First-principles data

At the r²SCAN level, Ti6GeC4As (No. 187) shows a formation energy of -1.0 eV/atom.
At the HSE level, AgCd2GaS4 (Cm) shows a formation energy of -0.7 eV/atom.
According to GGA-PBEsol, D0a MoNi3 has a formation energy of -0.1 eV/atom.
At the r2SCAN+rVV10 level, Tb5Te6 (No. 12) shows a formation energy of -1.6 eV/atom.
At the r²SCAN level, TiMo(PO4)3 (No. 161) shows a formation energy of -2.5 eV/atom.
According to HSE, CsZnTiOF5 (No. 74) has a formation energy of -3.1 eV/atom.
At the r²SCAN level, HgCrTeO6 (No. 15) shows a formation energy of -1.3 eV/atom.
According to r²SCAN, V4SiC2 (No. 63) has a formation energy of -0.6 eV/atom.